First-principles data

compound	symmetry	case	theory	remark	result
2H-MoSeS	P63mc	Se vacancy	r²SCAN+rVV10 with HSE06 band edges	-	unpaired electrons (charge 0) 0.00; unpaired electrons (charge -1) 1
Al2Ca2Hf2O9	Pbcn, orthorhombic	Hf-on-Al antisite	r²SCAN with HSE06 band edges	-	unpaired electrons (charge +1) 0.00; unpaired electrons (charge 0) 1; unpaired electrons (charge -1) 0.00; unpaired electrons (charge -2) 1; unpaired electrons (charge -3) 0.00
O6Sc2Sr3	I4/mmm, tetragonal	interstitial Sc	r²SCAN with HSE06 band edges	further charges may be stable	unpaired electrons (charge +3) 0.00; unpaired electrons (charge +2) 1
B2BaSe4	Cc, monoclinic	B vacancy defect, site 4a at 0.31 0.14 0.59	r²SCAN+rVV10 with HSE06 band edges	-	unpaired electrons (charge -1) 0.00; unpaired electrons (charge -2) 1; unpaired electrons (charge -3) 0.00
Cu3S8Ta2Tl3	C2, monoclinic	Ti replacing Ta	r²SCAN+rVV10 with HSE06 band edges	further charges may be stable	unpaired electrons (charge 0) 1; unpaired electrons (charge -1) 0.00
N2W	Fd-3m, cubic	Nb replacing W	r²SCAN with HSE06 band edges	-	unpaired electrons (charge 0) 1; unpaired electrons (charge -1) 0.00
In2MoO6	P4_2/mnm, tetragonal	F replacing O, site 4f at 0.28 0.28 0	r²SCAN with HSE06 band edges	further charges may be stable; Its formation energy is below zero at every Fermi level, so either the crystal takes up this defect in bulk, or a competing phase that would limit it isn't listed	unpaired electrons (charge +1) 0.00; unpaired electrons (charge 0) 1
BrHORb2	P2_1/m, monoclinic	interstitial H	r²SCAN+rVV10 with HSE06 band edges	-	unpaired electrons (charge +1) 0.00; unpaired electrons (charge 0) 1; unpaired electrons (charge -1) 0.00
CuSCN	P63mc	interstitial H	r²SCAN with HSE06 band edges	-	unpaired electrons (charge +1) 0.00; unpaired electrons (charge 0) 1; unpaired electrons (charge -1) 0.00
scheelite-type F4SrZn	-	O replacing F	r²SCAN with HSE06 band edges	-	unpaired electrons (charge +2) 1; unpaired electrons (charge +1) 2; unpaired electrons (charge 0) 1; unpaired electrons (charge -1) 0.00
Ga2SiS	I-42d	Mn on Ga's site	r²SCAN with HSE06 band edges	-	unpaired electrons (charge 0) 4; unpaired electrons (charge -1) 5
LaO6Y3	C2, monoclinic	F replacing O, site 4c at 0.16 0.41 0.02	r²SCAN with HSE06 band edges	further charges may be stable	unpaired electrons (charge +1) 0.00; unpaired electrons (charge 0) 1
MoSe6W2	P-6m2, hexagonal	interstitial W	r²SCAN+rVV10 with HSE06 band edges	-	unpaired electrons (charge +3) 3; unpaired electrons (charge +2) 2; unpaired electrons (charge +1) 1; unpaired electrons (charge 0) 0.00
In2Se4Te	I4/m, tetragonal	As replacing Se	r²SCAN+rVV10 with HSE06 band edges	-	unpaired electrons (charge +1) 0.00; unpaired electrons (charge 0) 1; unpaired electrons (charge -1) 0.00
chalcopyrite N2SnZn	I-42d, tetragonal	C replacing N	r²SCAN with HSE06 band edges	-	unpaired electrons (charge +2) 1; unpaired electrons (charge 0) 1; unpaired electrons (charge -1) 0.00
pyrite-type MgSe2	Pa-3, cubic	S replacing Se	r²SCAN with HSE06 band edges	-	unpaired electrons (charge 0) 0.00; unpaired electrons (charge -1) 1; unpaired electrons (charge -2) 0.00
Al6Ca4O13	I-43m, cubic	H interstitial	r²SCAN with HSE06 band edges	-	unpaired electrons (charge +1) 0.00; unpaired electrons (charge 0) 1; unpaired electrons (charge -1) 0.00
GeHf3O8	I-42m, tetragonal	Al replacing Hf, site 4d at 0 0.5 0.25	r²SCAN with HSE06 band edges	-	unpaired electrons (charge +1) 0.00; unpaired electrons (charge 0) 1; unpaired electrons (charge -1) 0.00
Ba3W2O9	R-3c	La on Ba's site	r²SCAN with HSE06 band edges	-	unpaired electrons (charge +1) 0.00; unpaired electrons (charge 0) 1; unpaired electrons (charge -1) 0.00
F6Rb2Th	P-62m, hexagonal	Ba replacing Rb	r²SCAN with HSE06 band edges	further charges may be stable	unpaired electrons (charge +1) 0.00; unpaired electrons (charge 0) 1
BeLiP	P4/nmm, tetragonal	Cu replacing Be	r²SCAN with HSE06 band edges	-	unpaired electrons (charge 0) 1; unpaired electrons (charge -1) 0.00
orthorhombic As2O5	-	Cl replacing O, site 4a at 0.21 0.22 0.25	r²SCAN with HSE06 band edges	-	unpaired electrons (charge +1) 0.00; unpaired electrons (charge 0) 1; unpaired electrons (charge -1) 0.00
BaO6PdTe	P312, trigonal	Ba vacancy defect	r²SCAN with HSE06 band edges	-	unpaired electrons (charge -1) 1; unpaired electrons (charge -2) 0.00
Ba2Si3O8	P21/c	N on O's site, site 4e at 0.5 0.65 0.71	r²SCAN with HSE06 band edges	-	unpaired electrons (charge +1) 0.00; unpaired electrons (charge 0) 1; unpaired electrons (charge -1) 0.00
MgO	Fm-3m, cubic	Cr interstitial	r²SCAN with HSE06 band edges	-	unpaired electrons (charge +3) 3; unpaired electrons (charge +2) 4; unpaired electrons (charge +1) 5; unpaired electrons (charge 0) 4
sinoite (N2OSi2)	-	Hf replacing Si	r²SCAN with HSE06 band edges	-	unpaired electrons (charge +1) 1; unpaired electrons (charge 0) 0.00; unpaired electrons (charge -2) 0.00
double perovskite DyNbO6Sr2	-	N replacing O, site 4e at 0.35 0.23 0.05	r²SCAN with HSE06 band edges	-	unpaired electrons (charge +2) 1; unpaired electrons (charge +1) 0.00; unpaired electrons (charge 0) 1; unpaired electrons (charge -1) 0.00
Cu2HgSe2SiTe2	C2, monoclinic	Te vacancy defect	r²SCAN+rVV10 with HSE06 band edges	-	unpaired electrons (charge 0) 0.00; unpaired electrons (charge -1) 1
Pa3Rh3Sb4	I-43d, cubic	Pa vacancy defect	r²SCAN with HSE06 band edges	-	unpaired electrons (charge -1) 0.00; unpaired electrons (charge -2) 1; unpaired electrons (charge -3) 2
thortveitite (O7Sc2Si2)	-	Sc-on-Si antisite	r²SCAN with HSE06 band edges	-	unpaired electrons (charge +1) 0.00; unpaired electrons (charge 0) 1; unpaired electrons (charge -1) 0.00
La3Cu3Bi4	I-43d	interstitial La	r²SCAN+rVV10 with HSE06 band edges	further charges may be stable	unpaired electrons (charge +4) 1
cubic perovskite CaCsF3	-	La replacing Ca	r²SCAN with HSE06 band edges	further charges may be stable	unpaired electrons (charge +1) 0.00; unpaired electrons (charge 0) 1